{"formula": "CeRuSn", "sg": "C2/m", "case": "(010) surface, 4.8 Å film", "xc": "PET-OMat-S (machine-learned potential)", "surface formation energy [J m⁻²]": 0.80}
{"formula": "CsCuBr3", "sg": "I4/mmm", "case": "(100) surface, 3.7 Å film", "xc": "r2SCAN", "surface formation energy [J m⁻²]": 0.20}
{"formula": "Pt5Ni4Cu", "sg": "P4/mmm", "case": "(110) surface, 5.7 Å film", "xc": "HSE06", "remark": "doubtful: it includes the strain energy of another functional's geometry", "surface formation energy [J m⁻²]": 1.88}
{"formula": "LaZrNi2Ge2", "sg": "P-3m1", "case": "(11-20) surface, 4.2 Å film", "xc": "HISS", "remark": "doubtful: it includes the strain energy of another functional's geometry", "surface formation energy [J m⁻²]": 1.66}
{"formula": "L10 HgPt (110) surface", "case": "4.2 Å film", "xc": "HSE06", "remark": "doubtful: it includes the strain energy of another functional's geometry", "surface formation energy [J m⁻²]": 0.94}
{"formula": "PtRhMo (110) surface", "sg": "I4mm, tetragonal", "case": "9.7 Å film", "xc": "r2SCAN", "surface formation energy [J m⁻²]": 2.73}
{"formula": "Hf2VPt", "sg": "P4/mmm", "case": "(110) surface, 9.2 Å film", "xc": "PBEsol+SOC", "remark": "doubtful: it includes the strain energy of another functional's geometry", "surface formation energy [J m⁻²]": 2.18}
{"formula": "Mo6Ag", "sg": "Fmmm", "case": "(010) surface, 10.9 Å film", "xc": "EAM (force field)", "surface formation energy [J m⁻²]": 1.91}
{"formula": "SnPdMgLi (110) surface", "sg": "F-43m, cubic", "case": "4.5 Å film", "xc": "PET-MAD-S 1.6 (machine-learned potential)", "surface formation energy [J m⁻²]": 0.89}
{"formula": "IrCo", "sg": "I41/amd", "case": "(001) surface, 3.7 Å film", "xc": "HSE06", "remark": "doubtful: it includes the strain energy of another functional's geometry", "surface formation energy [J m⁻²]": 2.31}
{"formula": "GaZnPdRh (110) surface", "sg": "F-43m, cubic", "case": "4.2 Å film", "xc": "HSE06", "remark": "doubtful: it includes the strain energy of another functional's geometry", "surface formation energy [J m⁻²]": 1.39}
{"formula": "CrZnLa2O6 (11-20) surface", "sg": "R-3, rhombohedral", "case": "5.5 Å film", "xc": "r2SCAN", "remark": "doubtful: the reference from which the result counts may be unsound", "surface formation energy [J m⁻²]": 0.88}